First-principles data

Within LAK on r2SCAN geometries, a Ga atom (bonded to 4 O; 3.89 Å from the defect) at interstitial H (charge -1; as a hydroxyl; nearest metals Ga at 2.4 Å, Zn at 2.5 Å, Zn at 2.5 Å, In at 2.6 Å and In at 3.1 Å) in underdense amorphous InGaZnO<sub>4</sub> of density 5.24 g/cm³ (remark: such values missed their lab check; a learned potential made the glass; metals trap two of the electrons, and in HSE06 such forms are almost never as stable as charge +1; includes a lasting rearrangement of the glass) is found to have a quadrupole coupling C_Q of ⁷¹Ga of -10.6 MHz.
Within HSE, the (N<sub>O</sub>–Ge<sub>Si</sub>) defect complex in low quartz (silicon(IV) oxide) (charge 0, spin 1/2, about C1 symmetry) is found to have a net spin on all the Ge atoms of 0.00 electrons, a net spin on all the N atoms of 0.90 electrons, a net spin on all the O atoms of 0.09 electrons and a net spin on all the Si atoms of 0.01 electrons.
Within DD-r2SCAN, Rh on Hf's site in monoclinic HfO2 (P21/c) (net spin 1 μB at charge -2 and 0 μB at charge -3, in a metastable form at charge -3) (remark: a lower electronic state was found; such values missed their lab check) is found to have a relaxation energy (charge -2, from the geometry of charge -3) of 2.15 eV and a relaxation energy (charge -3, from the geometry of charge -2) of 1.83 eV.
A surface Al atom (bonded to 4 O, and to O of the adsorbate; 2.4 Å below the adsorbate-free surface's top heavy atom) beside reacted CO2 (turned into CHO3 (with OH from the slab, on Al)) on a-Al<sub>2</sub>O<sub>3</sub> with OH coverage of 7.2 nm⁻² (coverage 0.90 per nm²) was studied in HSE06 ΔSCF on r2SCAN+rVV10 geometries (remark: one small patch, and a learned potential made the glass; the surface is metastable, as it has a lower form; its calibration, in a metal, may not carry over; other products may be lower), where its core-level Al 2p3/2 binding energy (from the vacuum level of the adsorbate-free surface, calibrated to one measured line) equals 80.28 eV.
the reaction Ru(C2H5)Cp(CO)2* → Ru(cyclo[CCHCHCHCH])(C2H5)(CO)2* + H* on Ru(0001) precovered with 1.3 (Cp) per nm² (1.59 nm² cell) was studied in r2SCAN+rVV10//rev-vdW-DF2 (remark: the same calculation in rev-vdW-DF2 missed its lab check on clean surfaces' barriers), where its activation barrier from the adsorbed reactant equals 0.10 eV, its energy of the transition state relative to the gas-phase reactant equals -3.13 eV and its energy of the transition state less that on the clean surface, both relative to the gas equals 0.03 eV.
Within RPBE, Si at a symmetric tilt GB (Σ11, GB plane (113), rotation axis [1-10]) in Mo (bcc) (1.01 solute atoms per nm²) (remark: the same calculation in r2SCAN missed its lab check) is found to have a segregation energy from its most stable site in bulk Mo (negative if bound) (most stable site) of -1.26 eV.
Within rev-vdW-DF2, the elementary step WO<sub>2</sub>Cl<sub>2</sub>* + B* → WO<sub>2</sub>Cl* + BCl* on W(110) (remark: this method puts whole depositions too far uphill; a pose with a barely broken bond is lower) is found to have a reaction energy (each species adsorbed separately) of -0.11 eV.
Within HSE06-D3(BJ)//r2SCAN+rVV10, the etch step (*Si)GeHCl2 + H2O(g) → *SiH + GeHCl2(OH)(g) (H2O breaking the last Ge-Si back bond) on Si(111) with a single hydrogen atom chemisorbed on each first-layer silicon atom (1.15 nm² cell) (remark: its k-points omit Γ, so the gap may be too wide) is found to have a lowest unoccupied level of the slab (after the step, with any gaseous product gone, relative to vacuum) of -3.46 eV.
Within ωB97X-D3(BJ), the reactant complex of the gas-phase reaction Al(CH3CH(CH3)O)(CH3)2 + SiH(OSiH3)3 → Al(Si(OSiH3)3)(CH3CH(CH3)O)(CH3) + CH4 (singlet; second reactant: a molecular model of a hydride; surface modeled: silica) is found to have a Al-C distance (bond that the reaction breaks) of 1.95 Å, a Al-C Mayer bond order (bond that the reaction breaks) of 1.15, a H-Si distance (bond that the reaction breaks) of 1.47 Å, a H-Si Mayer bond order (bond that the reaction breaks) of 0.97, a Al-Si distance (bond that the reaction forms) of 3.24 Å and a Al-Si Mayer bond order (bond that the reaction forms) of 0.00.
Within PBEsol + transition-state theory with r2SCAN vibrations, Os<sub>2</sub>Al<sub>3</sub> (I4/mmm) (stoichiometric crystal) (remark: the same calculation in r2SCAN missed its lab check on diffusion in compounds; a lower path may exist; uses lower magnetic states in which it wasn't relaxed) is found to have a Arrhenius activation energy at 300 °C of the net-transport (not tracer) diffusivity of whole formula units (in the basal plane) of 4.22 eV, a log10 of the net-transport (not tracer) diffusivity of whole formula units in cm²/s at 100 °C (in the basal plane) of -59.1, a log10 of the net-transport (not tracer) diffusivity of whole formula units in cm²/s at 300 °C (in the basal plane) of -39.3 and a log10 of the net-transport (not tracer) diffusivity of whole formula units in cm²/s at 400 °C (in the basal plane) of -33.8.
The reaction SiH3CH3(g) → SiH2CH3* + H* (dissociative adsorption) at the two atoms of one dimer (bare Ge and bare Ge) on otherwise hydrogen-covered germanium (001)-(2×1) surface (2.56 nm² cell) was studied in HSE06-D3(BJ)//r2SCAN+rVV10 with a ωB97M-V cluster correction (remark: r2SCAN+rVV10 missed its lab check on barriers), where its activation barrier (from the adsorbed state) equals 0.86 eV, its transition-state energy (relative to the separated reactants) equals 0.29 eV, its reverse barrier equals 2.12 eV and its overall barrier (largest rise from any state to a later one) equals 0.86 eV.
Within HSE, an O vacancy holding one H in amorphous In-Ga oxide (In:Ga = 1:2) (mean over sites) (remark: a learned potential made the glass; not checked against measurements; the RPA puts such levels lower in energy; some of its traps are shallow in r2SCAN, and may ionise in a larger cell) is found to have a transition level below conduction band (+1/-1) of -0.55 eV and a transition level below conduction band (+1/-1, after any downhill hop at each charge) of -0.65 eV.
Within B2GP-PLYP-D3(BJ)//ωB97X-D3(BJ), gaseous CoF2Cl (name: chlorodifluorocobalt) (remark: not checked against measurements) is found to have a vertical ionization energy of 12.33 eV and an adiabatic electron affinity of 4.24 eV.
Within r2SCAN+rVV10, a surface Cu atom (bonded to 9 Cu, and to Cl of the adsorbate; level with the adsorbate-free surface's top heavy atom; one of 6 alike) beside the adsorbed product of the step MoOCl4 → MoOCl3* + Cl* on clean (111) surface of copper (coverage 1.14 per nm²) (remark: may be in another magnetic state; the product may have lower forms) is found to have a shortest bond length Cu-Cu of 2.49 Å, a longest bond length Cu-Cu of 2.56 Å and a bond length Cu-Cl (to the adsorbate) of 2.41 Å.
Within r2SCAN+rVV10, the reaction [CH3O]* + Ru(EtCp)2 → EtCp* + [CH3O]Ru(EtCp)* (Ru(EtCp)2 = bis(ethylcyclopentadienyl)ruthenium) at a full inhibitor layer of trimethoxy(phenyl)silane (bound by SiPh(OMe)3 → SiC8H11O2* + CH3O*; 1.1 per nm²), less one molecule per cell, on clean TiN(100) (1.78 nm² cell) (remark: not checked against measurements; an unconfirmed saddle; its electronic state is in doubt) is found to have a transition-state energy (relative to the separated reactants) of 1.54 eV and an activation barrier (from the adsorbed state) of 2.81 eV.